Computed values

splitting of the Si–O linkage of Si(NH$_{2}$)(OH)$_{2}$-OSiH$_{3}$ (a molecular model of silicon oxynitride) by the H$_{2}$F$_{3}$⁻ anion in aqueous media, 3 extra explicit H2O, [etchant] = 1 M, associative pathway by r2SCAN-D4/SMD//B3LYP-D4 (remark: this method missed its lab check; probably overstates the barrier, as another protonated group would leave first) → free energy of activation ΔG$_{act}$ (25 °C, max. rise from reactants or any prior minimum) 41.0 kJ mol⁻¹, base-10 logarithm of the per-bond Eyring rate in s⁻¹ at 25 °C and an etchant concentration of 1 mol L⁻¹ 5.6
non-crystalline In-Zn oxide of metal composition In:Zn = 1:2, O atom (bonded to 5 Zn; 2.59 Å from the defect) at interstitial H (charge -1; as H on metal; nearest metals Zn at 1.6 Å, In at 1.8 Å, Zn at 2.4 Å, Zn at 2.9 Å and Zn at 3.1 Å) by r²SCAN (remark: such values missed their lab check; a learned potential made the glass; usually not the lowest form at this charge) → ¹⁷O quadrupole coupling constant (C_Q) 3.22 MHz, η (EFG) 0.20
monoclinic-phase (001) HfO$_{2}$ on top of a-SiO$_{2}$, O vacancy (charge +1; spin moment 1 μB; 0.7 Å into the monoclinic HfO2 from the interface; nearest its centre are Hf at 1.9 Å, Hf at 1.9 Å and O at 2.3 Å) in a stack by PBEsol on HSE06 geometries (remark: atoms' shifts narrowly missed their lab check; one small model of the interface) → mean initial-state Hf 4f core-level shift (CLS) in binding energy due to the defect for 2 atoms at 1.9 Å from its centre 0.79 eV, initial-state shift in the 1s binding energy of one oxygen atom caused by the defect centered 2.3 Å away 0.89 eV, initial-state shift in the 1s binding energy of one oxygen atom caused by the defect centered 2.4 Å away 0.59 eV, defect-induced initial-state O 1s core-level shift averaged over 2 atoms at 2.7 Å from the defect centre, 3rd highest of the 3 groups at that distance 0.42 eV, initial-state O 1s BE shift due to the defect for the atom with the 2nd highest of 3 distinct values 2.7 Å from its center 0.47 eV, initial-state O 1s core-electron binding energy shift (ΔCEBE) induced by the defect on one atom lying 2.7 Å from its centre, the highest in value of 3 classes at that radius 0.60 eV
Al$_{7}$InN$_{8}$ (space group Cm, No. 8), indium-site scandium, atomically ordered alloy, each species in equilibrium with its pure elemental phase by rev-vdW-DF2 with HSE06 band edges (remark: not checked against measurements) → E$_{form}$ (E$_{F}$ at midgap) -3.60 eV, most stable charge state with the Fermi level at midgap 0.00 e
free-standing wurtzite (P6_3mc) AlN(0001) slab with 6 cation layers, 2×2 cell, with 1 × (F⁻ added on the positive face and H⁺ added on the negative face) per 33 Å² cell, faces named by its polarization as cut by HSE06 on r2SCAN+rVV10 geometries (remark: not checked against measurements; the film left that phase as it relaxed, and what it became depends on the search) → slab energy in excess of the bulk crystal and free HF at 0 K, divided by the total area of both surfaces 1.579 J m-2, E − E(bulk P63mc wurtzite + free HF) at 0 K 273.7 meV per cation
Al2SbAs (space group P-4m2), Be on Al's site, an ordered alloy by DD-RSH-CAM → r$_{min}$(Be–As), charge state q = 0 2.30 angstrom, beryllium displacement from the lattice site in the 0 charge state 0.11 angstrom, r$_{min}$(Be–As), charge state q = -1 2.34 angstrom, beryllium displacement from the lattice site in the -1 charge state 0.00 angstrom
amorphous HfO$_{2}$ surface with OH at an areal density of 6.7 nm⁻², surface Hf atom (bonded to 6 O, and to Cl of the adsorbate; 3.1 Å below the adsorbate-free surface's top heavy atom) beside the adsorbed product of the step O-H* + O-HfCl3* → (O)2HfCl2* + HCl (earlier: HfCl4 binds at O-H and loses Cl as HCl), coverage 0.84 × 10¹⁴ cm⁻² by HSE06 ΔSCF on r2SCAN+rVV10 geometries (remark: its lab check passed, but had no case like this; one small patch, and a learned potential made the glass; its calibration, in a metal, may not carry over; the product may have lower forms; less sure for a transition metal in a compound) → Hf 4f7/2 core ionization energy (relative to the vacuum level of the surface with no adsorbate, calibrated using one experimental peak) 20.94 eV
gaseous ZrO(OH), name: hydroxooxozirconium by G0W0@ωB97X-D3(BJ)//ωB97X-D3(BJ) (remark: not checked against measurements) → IE of occupied level 7, numbered from the top with degenerate levels merged 25.7 eV, IE of occupied level 8, numbered from the top with degenerate levels merged 30.0 eV, IE of occupied level 9, numbered from the top with degenerate levels merged 37.5 eV, IE of occupied level 10, numbered from the top with degenerate levels merged 38.0 eV
gaseous Zr(OMe)4(NH3), name: amminetetramethoxozirconium by binary-encounter-Bethe (BEB) theory on G0W0 levels//ωB97X-D3(BJ) (remark: not checked against measurements) → total electron-impact ionization cross section Q$_{ion}$(10 eV) 0.136 Å², total electron-impact ionization cross section Q$_{ion}$(12 eV) 1.50 Å², total electron-impact ionization cross section Q$_{ion}$(15 eV) 4.02 Å², total electron-impact ionization cross section Q$_{ion}$(20 eV) 10.0 Å², total electron-impact ionization cross section Q$_{ion}$(30 eV) 18.7 Å², total electron-impact ionization cross section Q$_{ion}$(50 eV) 26.4 Å²
non-crystalline In-Zn oxide of metal composition In:Zn = 1:1, O atom (bonded to 2 In and 2 Zn; 3.39 Å from the defect) at an O vacancy with one H 3.6 Å away (charge -1; as H on metal; the missing O was bonded to 1 In and 3 Zn; the metals nearest to the vacant site are In at 2.0 Å, Zn at 2.1 Å, In at 2.4 Å, In at 2.6 Å and Zn at 3.1 Å) by HSE06 on r2SCAN geometries (remark: such values missed their lab check; a learned potential made the glass; it may ionize in a larger cell; metals trap two of the electrons, and in HSE06 such forms are almost never as stable as charge +1) → ¹⁷O quadrupole coupling constant (C_Q) -3.85 MHz
bixbyite In2O3 (space group Ia-3), Hf on In's site next to a vacancy of In, charge -1, spin 1/2, on the In site with 6 O at a mean 2.18 Å and the In site with 6 O at a mean 2.19 Å, about C1 symmetry, nucleus: O with 4 In at 2.16 to 2.22 Å, 2.66 Å from the atom with the most spin by PBEsol on HSE06 geometries (remark: this charge is never the stable one; the sign means little, as η is near 1) → nuclear quadrupole coupling constant of ¹⁷O -1.29 MHz
Co(0001) (clean surface), surface Co atom (bonded to 9 Co, and to 2 C and Co of the adsorbate; 0.2 Å above the adsorbate-free surface's top heavy atom; one of 2 alike) beside intact adsorbed CoCp2, coverage 1.19 × 10¹⁴ cm⁻² by r2SCAN ΔSCF on r2SCAN+rVV10 geometries (remark: its lab check passed, but had no case like this; partly dissociated, with a bond stretched by over 18%; at best metastable, as a reacted form is lower; about the mean of a spin-split line) → Co 2p3/2 binding energy shift relative to the substrate peak -0.09 eV, Co 2p3/2 XPS shift due to initial-state effects, measured from the substrate's own peak -0.15 eV, relaxation contribution to the Co 2p3/2 chemical shift with respect to the substrate peak 0.06 eV
ZrO$_{2}$ with the monoclinic P21/c structure and 6.25% cationic substitution by Sn, polar-phase (001) in-plane lattice, ε$_{∥}$ = 0%, this phase in its lowest-energy epitaxial orientation, single quasirandom Zr$_{30}$Sn$_{2}$O$_{64}$ supercell by r2SCAN+rVV10 (remark: not checked against measurements) → smallest of the three pseudocubic lattice parameters 5.057 angstrom, intermediate pseudocubic lattice parameter 5.272 angstrom, largest pseudocubic lattice parameter 5.275 angstrom
cubic zinc monosulfide, zinc-site barium, chemical potentials referenced to the elemental phases by HSE (remark: not checked against measurements) → E$_{form}$ (E$_{F}$ at midgap) -0.17 eV, most stable charge state with the Fermi level at midgap 0.00 e, formation energy (charge +2, Fermi level at VBM) -0.59 eV, formation energy (charge +1, Fermi level at VBM) -0.39 eV, formation energy (charge 0, Fermi level at VBM) -0.17 eV
Ru in bcc Mo (at the Σ3 (110) twist GB), dopant on Mo site, 2.37 dopant atoms/nm² by PBEsol + Landauer transport (remark: the same calculation in r2SCAN missed its lab check on pure metals' clean boundaries; may not be converged) → excess specific resistance relative to the clean boundary 0.005 fΩ m², RA 0.747 fΩ m², ⟨R⟩, average electron reflection probability 47.2 %, Landauer conductance per unit area 0.6322 ×10¹⁵ S/m²
layer of adsorbed CH$_{3}$ on aluminum-terminated Ni$_{2}$Al$_{3}$ (10-11), 1.21 nm² of surface per periodic cell by optB88-vdW//rev-vdW-DF2 (remark: not checked against measurements; the surface itself rearranges; may be far too high, as forms that rebuild the surface were set aside) → mean adsorption energy per adsorbate at 11.6 per nm² (negative values mean binding) -1.77 eV
reaction Ru(CH3)Cp(CO)2* → Ru(CH3)Cp(CO)* + CO* on Ru(0001) precovered with 10.1 H per nm², 1.59 nm² of surface per periodic cell by harmonic transition-state theory on RPBE//rev-vdW-DF2 (remark: the search may have missed a lower arrangement of the layer; may be too fast, as any rise to the separated fragments isn't counted) → lg(k$_{fwd}$/s⁻¹) at 200 °C 11.9, lg(k$_{fwd}$/s⁻¹) at 300 °C 12.2, lg(k$_{fwd}$/s⁻¹) at 400 °C 12.3, base-10 logarithm of the reaction probability per incident gas molecule at 300 °C, if not blocked by the layer -7.3
GaAlAs$_{2}$:Be (P-4m2, [Be] = 6.8×10²⁰ cm⁻³, 6.25% of Ga sites), non-SOC calculation, ordered alloy host at its undoped r2SCAN lattice constants, periodic neutral impurity array by TASK on r2SCAN geometries (remark: the same calculation in HSE06 missed its lab check) → rigid-band optical mass of the undoped host at the same hole density 0.479 m0, unscreened free-carrier plasma energy from rigid emptying of the undoped host's valence bands to the same hole concentration 1.40 eV
a-In–Ga–Zn–O with cation ratio In:Ga:Zn = 3:1:1, O atom (bonded to 1 In and 2 Ga; 3.21 Å from the defect) at interstitial H (charge -1; as a hydroxyl; nearest metals Ga at 2.4 Å, Zn at 2.5 Å, In at 2.6 Å, In at 2.8 Å and In at 2.9 Å) by HSE06 on r2SCAN geometries (remark: such values missed their lab check; a learned potential made the glass; it may ionize in a larger cell; metals trap two of the electrons, and in HSE06 such forms are almost never as stable as charge +1; includes a lasting rearrangement of the glass) → ¹⁷O quadrupole coupling constant (C_Q) 4.83 MHz
HCO adsorbed on F-precovered Rh(111) with 9.9 F atoms per nm², 1.01 nm² of surface per periodic cell by r2SCAN+rVV10//rev-vdW-DF2 (remark: the same calculation in rev-vdW-DF2 missed its lab check on clean surfaces; an adsorbed state may be short-lived; the slab's lower magnetic state isn't used) → change in adsorption energy relative to the clean surface (positive = weaker binding) 0.25 eV
HfO2/SiO2 on Si(110), Hf atom (bonded to 6 O at 2.03 to 2.27 Å; 2.2 Å from the defect's centre; 3.2 Å into the amorphous HfO2 from the SiO2/HfO2 interface nearest the channel's upper face) at an O vacancy (charge +2; 2.9 Å into the amorphous HfO2 from the SiO2/HfO2 interface nearest the channel's upper face) in a stack by r2SCAN ΔSCF on HSE06 geometries (remark: atoms' shifts narrowly missed their lab check; one small model of the interface; atoms move off their sites; the defect has rebonded away from its first site; a final state kept from drawing electrons into an empty level; the frozen core made Hf's shifts 21% too large in test molecules) → Hf 4f CLS vs. mean BE inside defect-free a-HfO$_{2}$ 0.60 eV
wurtzite Al$_{0.75}$Sc$_{0.25}$N co-doped with Zn (4.17% of cation sites) and Si (4.17% of cation sites), no applied stress, one quasirandom Al$_{32}$Sc$_{12}$Si$_{2}$Zn$_{2}$N$_{48}$ supercell, lowest-energy route found for polarity inversion of 48 f.u., path unconstrained by HSE06 on r2SCAN+rVV10 geometries (remark: not checked against measurements) → activation barrier for ferroelectric switching 74.0 meV per formula unit
additional C atom in a-W$_{4}$N, average over simulation cells, zero-point energy not included by PBEsol on rescaled r2SCAN geometries (remark: not checked against measurements; the glass itself settled at a site, which makes this unsure; a cell of the glass isn't fully settled; the settled glass's own saddles weren't calculated, which makes the barrier unsure; a most stable site has a host atom moved to another place, and a lower one may have been missed; for H in metallic glasses such barriers are mostly above the measured ones; a learned potential made the glass) → diffusivity activation energy (E$_{a}$) 2.47 eV
β-Si3N4(0001) with 6.0 F and 6.0 NH per nm², etch step (*N)2(*NH)SiF + HF(g) + HF(g) → (*N)(*NH)SiF2 + *NH + HF(g) (HF breaking the Si-N back bond (to *N), with a second HF as the proton's relay), 1.50 nm² cell by r2SCAN+rVV10 (remark: not checked against measurements; a better way to the gas may need less; the product has a lower form) → energy required to desorb the volatile reaction product 0.35 eV
the gas-phase dissociative electron attachment e⁻ + Se(NH2)(NHtBu) → Se(NH2)⁻ + NHtBu by ωB97M-V//ωB97X-D3(BJ) (remark: not checked against measurements) → thermochemical threshold at 0 K 0.84 eV
the gas-phase ion-pair formation e⁻ + TiCl4(thf) → TiCl3(thf)⁺ + Cl⁻ + e⁻, thf: tetrahydrofuran by B2GP-PLYP-D3(BJ)//ωB97X-D3(BJ) (remark: not checked against measurements) → thermochemical threshold at 0 K 6.51 eV
reaction H$_{2}$O* + I* → HI* + OH* on the Pt(111) surface by r2SCAN+rVV10//rev-vdW-DF2 (remark: the same calculation in rev-vdW-DF2 missed its lab check; probably too high; no saddle, and the path may rise further) → forward barrier on the proposed reaction coordinate, measured from the reactants adsorbed apart from each other 2.36 eV
the reaction NiCp2* → Ni(Cp)* + (Cp)* on Ni/Si-terminated NiSi(111) precovered with 7.8 Ni per nm², 1.54 nm² cell by harmonic transition-state theory on rev-vdW-DF2 (remark: this method missed its lab check on clean surfaces' barriers; may be too fast, as any rise to the separated fragments isn't counted) → reactive sticking coefficient at 300 °C (log10) 0.0
the gas-phase oxidative addition Cu(acac) + CH3OH → CuH(CH3O)(acac), acac: acetylacetonate by ωB97X-D3(BJ) → net charge on the Cu atom in reactant 1 by Hirshfeld partitioning 0.41 e, internuclear distance of the reacting O–H bond in the second reactant 0.96 angstrom, O-H Mayer BO (reacting bond, reactant 2) 0.98, Hirshfeld charge of the oxygen atom in the second reactant -0.26 e
4H-carborundum, pair made of silicon-site scandium and a carbon vacancy, 4H polytype, charge 0, spin 1/2, on the hexagonal site of C and the quasi-cubic site of Si, about Cs symmetry, nucleus: Si with 4 C at 1.88 to 1.91 Å, 3.0 Å from the atom with the most spin by PBEsol on HSE06 geometries → Voronoi spin population of the atom 0.022 electrons
non-crystalline In-Ga oxide of metal composition In:Ga = 1:5, O atom (neighbours Ga at 1.85 Å (which has 4 O), Ga at 1.89 Å (4 O), Ga at 1.89 Å (4 O)), defect-free quenched configuration #4, spectral broadening 1 eV, measured ZnO peak used as the energy calibration standard by LAK with a full core hole on r2SCAN geometries (remark: not checked against measurements; a learned potential made the glass) → O K-edge absorption cross section at the 1st of 3 peaks 1.44 Mb, O K-edge XANES peak height (absolute cross section, 2nd of 3 peaks) 0.83 Mb, σ$_{abs}$ at the 3rd of 3 O K-edge peaks 0.43 Mb
amorphous In-Ga-Zn oxide (In:Ga:Zn = 5:1:6), Zn atom (bonded to 4 O; 3.92 Å from the defect) at an O vacancy holding one H (charge -1; as H on metal; the missing O was bonded to 3 In and 1 Zn; nearest metals Zn at 1.7 Å, In at 1.9 Å, In at 2.7 Å, Zn at 3.1 Å and In at 3.2 Å) by HSE06 on r2SCAN geometries (remark: such values missed their lab check; a learned potential made the glass; metals trap two of the electrons, and in HSE06 such forms are almost never as stable as charge +1; the sign means little, as η is near 1) → C_Q(⁶⁷Zn) -13.0 MHz